Crystal  System  Method  Remark  Reactive adsorption energy from the gas (negative if exothermic) [eV]
Ru(0001) with adsorbed WCl6 and no other surface species or termination layer  coverage 0.99 per nm², reacted: split into WCl4 (on Ru) and 2 × Cl (on Ru), 2 W-Cl bonds opened  r2SCAN+rVV10  this method missed its lab check; other products may be lower  -7.31
Zr(OiPr)4 adsorbed on α-cristobalite SiO2(101) with 4.9 single silanols per nm²  coverage 0.61 per nm², reacted: ZrC12H29O4 (with H from the surface, on O)  rev-vdW-DF2//r2SCAN+rVV10  the same calculation in r2SCAN+rVV10 missed its lab check; counts from the monomer, though the vapour can be largely dimers; other products may be lower  -1.78
BCl3 on bare TiN(111) (Ti termination)  coverage 1.08 per nm², reacted: split into BCl (on Ti) and 2 × Cl (on Ti), 2 B-Cl bonds opened  rev-vdW-DF2  the same calculation in r2SCAN+rVV10 missed its lab check; other products may be lower  -6.32
Cu(111) with adsorbed SO2Cl2 and no other surface species or termination layer  coverage 1.14 per nm², reacted: split into SO2 (on Cu) and 2 × Cl (on Cu), 2 S-Cl bonds opened  rev-vdW-DF2  the same calculation in r2SCAN+rVV10 missed its lab check  -3.90
MoF6 on an a-InGaZnO4 surface with an OH density of 6.9 nm⁻²  coverage 0.86 per nm², reacted: MoOF6 (with O from the surface, on In and Zn)  RPBE-D3//r2SCAN+rVV10  not checked against measurements; one small patch, and a learned potential made the glass; the surface is metastable, as it has a lower form; other products may be lower  -1.56
SiMe3(NHSiMe3) adsorbed on bare W(110)  coverage 0.88 per nm², reacted: split into Si2C5H16N (on W) and CH3 (on W), 1 Si-C bond opened  rev-vdW-DF2  the same calculation in r2SCAN+rVV10 missed its lab check; other products may be lower  -2.09
Sn(NMe2)4 adsorbed on amorphous HfO2 with 6.7 OH per nm²  coverage 0.84 per nm², reacted: SnC8H25N4 (with H from the surface, on Hf and O)  RPBE-D3//r2SCAN+rVV10  not checked against measurements; one small patch, and a learned potential made the glass; other products may be lower  -2.05
Rh(111) with adsorbed SiBr4 and no other surface species or termination layer  coverage 1.01 per nm², reacted: split into SiBr (on Rh) and 3 × Br (on Rh), 3 Br-Si bonds opened  vdW-DF2  the same calculation in r2SCAN+rVV10 missed its lab check; other products may be lower  -3.38
SiI4 adsorbed on the clean anatase TiO2(101) surface  coverage 0.86 per nm², reacted: split into SiI3 (on O and Ti) and I (on Ti), 1 I-Si bond opened  HSE06-D3//r2SCAN+rVV10  not checked against measurements; other products may be lower  -2.36
F2 adsorbed on Si0.5Ge0.5(100)-(2×1), with one Cl on each dimer atom  coverage 0.82 per nm², reacted: split into 2 × F (on Si), 1 F-F bond opened  r2SCAN+rVV10  not checked against measurements; one random arrangement of the alloy; other products may be lower  -7.06
clean beta-phase Ga2O3(010) substrate after MoF6 adsorption  coverage 0.73 per nm², reacted: split into MoF4 (on Ga and O) and 2 × F (on Ga), 2 Mo-F bonds opened  HSE06-D3//r2SCAN+rVV10  not checked against measurements; the surface is metastable, as it has a lower form; other products may be lower  -5.07
Si2Cl6 adsorption complex on hydroxylated wz-ZnO(10-10) (3.0 terminal OH/nm², 3.0 bridging OH/nm², 3.0 H2O/nm²)  coverage 0.75 per nm², reacted: split into Si2Cl5 (on O) and Cl (unbound), 1 Si-Cl bond opened  rev-vdW-DF2//r2SCAN+rVV10  not checked against measurements; other products may be lower  -1.67
CO adsorbed on a-Si2N2O (1.7 NH2 nm⁻², 3.4 OH nm⁻², 3.4 NH nm⁻²)  coverage 0.85 per nm², reacted: CH2NO (with NH2 from the surface, on Si)  ωB97M-V//r2SCAN+rVV10  not checked against measurements; one small patch, and a learned potential made the glass; the surface is metastable, as it has a lower form; other products may be lower  0.00
atomic O adsorbed on 4H-SiC(0001), with one OH on each top Si atom  coverage 1.02 per nm², reacted: O2H (with OH from the surface, on Si)  HSE06-D3//r2SCAN+rVV10  not checked against measurements; an idealized termination; other products may be lower  -1.34
AlMe2(OiPr) adsorbed on bare AlN(10-10)  coverage 0.59 per nm², reacted: split into AlC4H10O (on Al and N) and CH3 (on Al), 1 Al-C bond opened  ωB97M-V//r2SCAN+rVV10  not checked against measurements; counts from the monomer, though the vapour can be largely dimers; other products may be lower  -4.67
SiMe3(OEt) adsorbed on bare α-MoO3(010)  coverage 0.77 per nm², reacted: split into SiC4H11O (on O) and CH3O (with O from the surface, unbound), 1 Si-C bond opened  RPBE-D3//r2SCAN+rVV10  not checked against measurements; other products may be lower  -0.39
trimethylchlorosilane adsorbed on clean GaN(10-10)  coverage 1.01 per nm², reacted: split into SiC2H6Cl (on Ga and N) and CH3 (on Ga), 1 Si-C bond opened  r2SCAN+rVV10  not checked against measurements; other products may be lower  -2.75
MoCl5 on clean CoSi2(111) with a Si-Co-Si trilayer termination  coverage 0.91 per nm², reacted: split into MoCl3 (on Co and Si), Cl (on Co and Si) and Cl (on Si), 2 Mo-Cl bonds opened  rev-vdW-DF2  not checked against measurements; other products may be lower  -4.64
ClF3 adsorbate on a bare m-ZrO2(-111) slab  coverage 0.75 per nm², reacted: split into FCl (on O and Zr) and 2 × F (on Zr), 2 Cl-F bonds opened  rev-vdW-DF2//r2SCAN+rVV10  not checked against measurements; other products may be lower  -3.80
AlHMe2 adsorbed on bare Co(0001)  coverage 1.19 per nm², reacted: split into AlCH3 (on Co), H (on Co) and CH3 (on Co), 1 Al-H and 1 Al-C bonds opened  rev-vdW-DF2  the same calculation in r2SCAN+rVV10 missed its lab check; counts from the monomer, though the vapour can be largely dimers  -2.70
atomic N adsorbed on a free monolayer of WS2  coverage 0.72 per nm², reacted: NS (with S from the surface, on W)  ωB97M-V//r2SCAN+rVV10  not checked against measurements; other products may be lower  -2.58
trimethyl(pyrrolidino)silane adsorbed on bare θ-TaN(0001), ending in Ta  coverage 1.12 per nm², reacted: split into SiC6H14N (on Ta), CH2 (on Ta) and H (on Ta), 1 Si-C and 1 C-H bonds opened  vdW-DF2  the same calculation in r2SCAN+rVV10 missed its lab check; the surface is metastable, as it has a lower form; other products may be lower  -2.10
Nb(110) with adsorbed HF and no other surface species or termination layer  coverage 0.81 per nm², reacted: split into F (on Nb) and H (on Nb), 1 F-H bond opened  r2SCAN+rVV10  this method missed its lab check; other products may be lower  -3.30
adsorbed SiHCl3 on hydroxylated bixbyite-type Y2O3(111), 3.1 bridging OH/nm²  coverage 0.52 per nm², reacted: split into SiHCl2 (on O) and Cl (on Y), 1 Si-Cl bond opened  ωB97M-V//r2SCAN+rVV10  not checked against measurements; other products may be lower  -3.62
TaCl5 adsorbed on clean Si(100)-(2×2), primitive cell, buckled dimers  coverage 0.85 per nm², reacted: split into TaCl4 (on Si) and Cl (on Si), 1 Ta-Cl bond opened  r2SCAN+rVV10  this method missed its lab check; other products may be lower  -2.43
ZnEt2 adsorbed on amorphous Al2O3 with 7.2 OH per nm²  coverage 0.45 per nm², reacted: split into ZnC2H5 (on O) and C2H5 (on Al), 1 Zn-C bond opened  rev-vdW-DF2//r2SCAN+rVV10  not checked against measurements; one small patch, and a learned potential made the glass; the surface is metastable, as it has a lower form; other products may be lower  -1.14
RuCp2 adsorbed on bare RuAl(110)  coverage 1.00 per nm², reacted: split into RuC10H9 (on Al and Ru) and H (on Ru), 2 Ru-C and 1 C-H bonds opened  vdW-DF2  the same calculation in r2SCAN+rVV10 missed its lab check; other products may be lower  -0.40
SiI4 on the bare (010) surface of orthorhombic NiSi (Pnma, b the shortest lattice parameter)  coverage 0.89 per nm², reacted: split into SiI2 (on Ni and Si) and 2 × I (on Ni and Si), 2 I-Si bonds opened  vdW-DF2  not checked against measurements; the thin slab distorts; the surface is metastable, as it has a lower form; other products may be lower  -2.75
NF3 adsorbed on Ir(111), with a quarter layer of O in fcc hollows (2×2)  coverage 0.98 per nm², reacted: split into NO (with O from the surface, unbound) and 3 × F (on Ir), 3 F-N bonds opened  vdW-DF2  not checked against measurements; other products may be lower  -3.91
F2/Cu2O(111) adsorption system with a bare substrate  coverage 0.81 per nm², reacted: split into 2 × F (on Cu), 1 F-F bond opened  r2SCAN+rVV10  not checked against measurements; the gap nearly closes, so it's sensitive to the cell and method; distant slab atoms move, so it may depend on the cell's size; the surface is metastable, as it has a lower form  -6.47
NH2 on Ge(100)(2×1) with a single OH and a single H on each dimer, the OH groups aligned on one side of the row  coverage 0.78 per nm², reacted: NH3 (with H from the surface, unbound)  RPBE-D3//r2SCAN+rVV10  not checked against measurements; other products may be lower  -2.42
GaEt3 adsorbed on bare Mo(110)  coverage 0.89 per nm², reacted: split into GaC4H10 (on Mo) and C2H5 (on Mo), 1 Ga-C bond opened  r2SCAN+rVV10  this method missed its lab check; other products may be lower  -3.26